DFT results

Compound; Case; Theory; Remark; Result
amorphous InGaZnO4 generated with a cooling rate of 3 K/ps; "Zn atom (bonded to 4 O; 2.67 Å from the defect) at an O vacancy holding one H (charge -1; as H on metal; the missing O was bonded to 1 Ga and 2 Zn; nearest metals Ga at 1.8 Å, Zn at 2.0 Å, Zn at 2.7 Å, Ga at 3.0 Å and Ga at 3.3 Å)"; HSE06 on r2SCAN geometries; "such values missed their lab check; a learned potential made the glass; metals trap two of the electrons, and in HSE06 such forms are almost never as stable as charge +1; includes a lasting rearrangement of the glass"; zinc-67 quadrupolar coupling C_Q -19.4 MHz
amorphous SiO2; reaction Si-O + H2S → Si-SH + H-O of one molecule with one Si-O bond, lowest found in a search over such bonds; r2SCAN on r2SCAN+rVV10 geometries; "barely checked against measurements; a learned potential made the glass; probably about 0.2 eV too low, to judge by coupled cluster on molecules"; transition-state energy relative to the gas-phase molecule and pristine glass 1.32 eV